orthorhombic Sc2S3 (space group Fddd), antimony substituting for scandium (Sb_{Sc}) (site 1 of 2), site fraction 1/16 by r2SCAN+D3(BJ) -> energy of substitution 5.23 eV
ScInTe3 (space group Cc), Lu substituting for Sc, 1 in 6 by HSE (remark: doubtful: it includes the strain energy of another functional's geometry) -> energy of substitution -0.25 eV
MgLa3Al2 (space group P-3m1), Zr substituting for La (next to 4 Al and 4 Mg), 1 in 18 by HSE (remark: doubtful: it includes the strain energy of another functional's geometry) -> energy of substitution 0.61 eV
delta-Pd2Al3 (space group P-3m1), tantalum substituting for aluminum (Ta_{Al}) (6-fold site), site fraction 1/27 by r²SCAN -> energy of substitution 2.56 eV
BaSrCa2Pt (space group P2/m), Zr substituting for Ca, 1 in 12 by HSE (remark: doubtful: it includes the strain energy of another functional's geometry) -> energy of substitution 1.35 eV
orthorhombic SrCaZnPAs (space group Cmc21), cadmium substituting for zinc (Cd_{Zn}), site fraction 1/6 by r²SCAN -> energy of substitution 0.25 eV
monoclinic ScVO4 (space group C2/c), silver substituting for vanadium (Ag_{V}), site fraction 1/4 by r²SCAN (remark: doubtful: two programs disagree under PBEsol) -> energy of substitution 11.96 eV
CdSnP2 chalcopyrite, rhenium substituting for cadmium (Re_{Cd}), site fraction 1/10 by DFT-LDA (remark: doubtful: it includes the strain energy of another functional's geometry) -> energy of substitution 1.67 eV
triclinic MnBi2S4 (space group P-1), antimony substituting for manganese (Sb_{Mn}) (site 2 of 2), site fraction 1/4 by HSE (remark: not the ground state) -> energy of substitution 3.13 eV
beta-Mg2Si, bismuth substituting for silicon (Bi_{Si}), site fraction 1/16 by GGA-PBEsol (remark: doubtful) -> energy of substitution -0.04 eV
Heusler TiCu2Al, manganese substituting for titanium (Mn_{Ti}), site fraction 1/8 by r²SCAN -> energy of substitution 0.63 eV
Ta3Sn (space group Pm-3n), Mn substituting for Sn, 1 in 8 by MACE-MPA-0 (machine-learned potential) -> energy of substitution 0.39 eV